compound & symmetry & system & functional & z − z$_{bulk}$ (z along the outward surface normal) [angstrom] & displacement parallel to the surface from the ideal bulk site [angstrom] & partial charge from Bader analysis [e] & d$_{min}$(Be-Cu) [angstrom] \\
\hline
cubic CuBe(100) surface & Pm-3m, cubic & relaxed 1×1 slab with Cu and Be terminations, thickness 16.0 Å, interlayer spacing at the cut 1.34 Å, Cu-terminated side, Be at a depth of 1.28 Å from the outermost atom & r²SCAN & 0.00 & 0.00 & 1.40 & 2.283 \\